- vitreous TiSi₂O₆, one He atom, at one cell's bottleneck, in a ring of 3 Ti, 4 Si and 7 O atoms, centred 2.07 Å from the nearest atom of the undisturbed glass, closest contact He to O 2.25 Å: transition-state theory on r2SCAN+rVV10 (remark: not checked against measurements; a learned potential made the glass; uncertain by an order of magnitude or more; a real film may be far more permeable) log10 of the permeability in mol/(m s Pa) (that cell's, dilute gas, 25 °C) -17.8, log10 of the permeability in mol/(m s Pa) (that cell's, dilute gas, 200 °C) -16.1, log10 of the permeability in mol/(m s Pa) (that cell's, dilute gas, 400 °C) -15.2, log10 of the permeability in mol/(m s Pa) (that cell's, dilute gas, 900 °C) -14.2